Simulation summary

According to HSE06, HgZnSe2 (I-42d) has a computed largest gap near E_F of 1.018 eV and a computed HOMO-LUMO energy gap ΔE_HL of 1.018 eV.
At the r2SCAN+SOC level, the (010) surface plane of monoclinic Y2CuAl3 (No. 8) (8.9 Å film) shows a surface energy γ of 1.41 J/m^2.
According to PBEsol, monoclinic In7GaAl2P6As4 (No. 5) (remark: doubtful: it relaxed to a cell whose proportions differ from the given one's by over 8%) has an atomic volume of 24.8 Å3/atom.
At the PBEsol level, the (10-10) surface plane of hexagonal Zr2Ta3Ir (No. 194) (14.3 Å film) shows a surface energy γ of 2.57 J/m^2.
According to r2SCAN, a neutral Hf vacancy (next to 6 N) in trigonal Hf3AlCN (No. 164) (48-atom cell) has a density of states within about 0.4 eV of the Fermi energy of 0.308 states/eV per atom.
According to HSE06, a Pb-on-Tl substitution in cubic PdAgTl2Cl6 (No. 225) (1 in 8) has a density of states within about 0.4 eV of the Fermi energy of 0.238 states/eV per atom.
According to r2SCAN, the (110) surface of TaCu5 (P4/mmm) (5.7 Å film) has a mean nearest-neighbour distance of 2.476 angstrom, a film thickness t from the outermost nuclear positions of 3.763 angstrom and a closest atom–atom distance of 2.426 angstrom.
According to r2SCAN, cubic WMnFe4 (No. 216) has a density of states within about 0.4 eV of the Fermi energy of 0.579 states/eV per atom, a spin polarization near E_F of -1.09 % and a largest single-site spin moment (m_max) of 3.572 μ_B.
At the r2SCAN level, a C-on-N substitution in tetragonal CaSnN2 (No. 122) (1 in 16) shows a unit-cell edge length a of 5.673 angstrom, a lattice constant c of 7.896 angstrom, a mean distance between the dopant and its 2 nearest neighbours of 2.158 angstrom and a per-atom volume change ΔV/V_0 of 0.651 %.
According to PBEsol, EuPd5 (Cmmm) has a unit-cell edge length a of 5.285 angstrom, a b of 9.148 angstrom, a lattice constant c of 4.385 angstrom, a ρ_calc of 10.72 g cm⁻³, a mean nearest-neighbour distance of 2.719 angstrom and a mean separation ⟨d⟩ between europium and its 18 closest neighbors of 3.305 angstrom.
At the SevenNet-0 (machine-learned potential) level, the (100) surface plane of monoclinic PtPd8Zn2 (No. 12) (6.7 Å film) shows a surface energy γ of 1.58 J/m^2.
According to r2SCAN, the (010) surface of BaTeI (Immm) (9.7 Å film) has an ionisation energy of 4.87 eV.